Simulation summary

Within rev-vdW-DF2, atomic Br adsorbed on bare NiSi(010), in the setting Pnma, whose b is the shortest axis (0.89/nm² coverage) (remark: may include a relaxation of the slab itself; the thin slab distorts; the surface is metastable, as it has a lower form) is found to have a shortest bond from adsorbate Br to surface Si of 2.29 Å.
Within HSE06 + transition-state theory with a kT/h prefactor, an O vacancy near the interface of amorphous SiO2 on amorphous InGaZnO4 (model 2) (1.8 Å into the amorphous SiO2 from interface 1, total charge 0, reaction: Si-Si + HF → Si-F + H-Si) (remark: one path at one site in one model; may include a change elsewhere in the stack; the reactants have a lower arrangement; not checked against measurements) is found to have a log10 of the zero-point-corrected forward rate per second (at 125 °C) of 0.7 and a log10 of the zero-point-corrected forward rate per second (at 400 °C) of 5.9.